{"formula": "VMnCo2Sb2", "sg": "P-4m2, No. 115", "xc": "r²SCAN", "heat of formation [eV atom⁻¹]": -0.22}
{"formula": "Pb4MgSe5", "sg": "C2/m, No. 12", "xc": "r²SCAN+rVV10", "calculated energy gap [eV]": 0.79}
{"formula": "MgGa2N2", "sg": "P3m1", "xc": "r²SCAN", "magnetic moment per atom [Bohr magnetons per atom]": 0.00}
{"formula": "W7N", "sg": "Amm2", "xc": "r²SCAN", "r2SCAN resistivity of a square wire of width 8 nm at 300 K [μΩ cm]": 22.5}